crystal & case & theory & remark & Fermi-level-independent charge state within the band gap of Ge [e] \\
\hline
regular Ge-Ge bond with 2 added H atoms near the GeO$_2$/Ge(001) interface & d$_{int}$ = 1.1 Å (in Ge, from interface #1) & TASK & one site in one model; shallow levels aren't counted & 0.00 \\